Calculated properties

Task: estimate the r²SCAN result for cleavage through a sheet of P on N sites in the (100) plane of TiN (Fm-3m) (2.79 P per nm² or 1 per 4 primitive cells of the plane, neutral cell, cut between atomic planes 2.12 Å apart, with Ti and N outermost on both sides) (remark: not checked against measurements).
Answer: segregation energy per P atom from the bulk to the relaxed fracture surface (negative for an embrittler) -3.67 eV, relative change in relaxed W_sep vs. the pure crystal -55.6 % and relaxed work of separation W_sep (both surfaces combined) 1.314 J/m^2